First-principles data

r2SCAN ΔSCF on r2SCAN+rVV10 geometries gives a Cl atom (bonded to Ir of the surface; one of 3 alike) of reacted SnCl4 (split into ClSn (on Ir) and 3 × Cl (on Ir)) on p(2×2)-O/Ir(111) (0.25 ML, fcc hollow) (at a coverage of 0.98/nm²) (remark: its lab check passed, but had no case like this; other products may be lower) a Cl 2p3/2 binding energy (referenced to the Fermi level, calibrated to one measured line) of 197.29 eV.
PBEsol ΔSCF on r2SCAN+rVV10 geometries predicts that a Cl atom (in Cl2Si; bonded to Si, and to Hf of the surface) of the adsorbed product of the step SiCl3* → SiCl2* + Cl* (earlier: Si2Cl6 dissociates at its bond to SiCl3; SiCl3 = trichlorosilyl) on HfO₂(1̄11) (monoclinic, clean surface) (at a coverage of 0.76/nm²) (remark: its lab check passed, but had no case like this; the product may have lower forms) has a Cl 2p3/2 binding energy (referenced to the vacuum level of the adsorbate-free surface, calibrated to one measured line) of 205.41 eV.
r2SCAN ΔSCF on r2SCAN+rVV10 geometries gives a Cl atom (bonded to W; one of 3 alike) of intact adsorbed WCl5 on (101)-oriented α-cristobalite SiO₂ with a single-silanol surface concentration of 4.9 × 10¹⁴ cm⁻² (at a coverage of 0.61/nm²) (remark: its lab check passed, but had no case like this; less sure, as electrons probably drifted into a level that the hole pulls down) a Cl 2p3/2 binding energy (referenced to the vacuum level of the adsorbate-free surface, calibrated to one measured line) of 204.64 eV.
HSE06 ΔSCF on r2SCAN+rVV10 geometries predicts that a Cl atom (bonded to Hf, and to Si of the surface; one of 2 alike) of intact adsorbed HfCl4 on bare Si0.5Ge0.5(100), with buckled dimers (p(2×2)) (coverage 0.82 per nm²) (remark: its lab check passed, but had no case like this; one random arrangement of the alloy) has a Cl 2p3/2 binding energy (referenced to the vacuum level of the adsorbate-free surface, calibrated to one measured line) of 204.69 eV.
PBEsol ΔSCF on r2SCAN+rVV10 geometries predicts that a Cl atom (bonded to W, and to Ti of the surface; one of 4 alike) of intact adsorbed WCl5 on clean (001) face of TiSi₂ in the C54 structure (at a coverage of 0.64/nm²) (remark: its lab check passed, but had no case like this; the thin slab distorts; the surface is metastable, as it has a lower form; at best metastable, as a reacted form is lower) has a Cl 2p3/2 binding energy (referenced to the Fermi level, calibrated to one measured line) of 198.78 eV.
PBEsol ΔSCF on r2SCAN+rVV10 geometries predicts that a Cl atom (in Cl2Si; bonded to Si; one of 2 alike) of reacted SiCl4 (split into Cl2Si (on O) and 2 × Cl (on Ga)) on bare (010) β-Ga₂O₃ (at a coverage of 0.73/nm²) (remark: its lab check passed, but had no case like this; the surface is metastable, as it has a lower form; other products may be lower) has a Cl 2p3/2 binding energy (referenced to the vacuum level of the adsorbate-free surface, calibrated to one measured line) of 205.58 eV.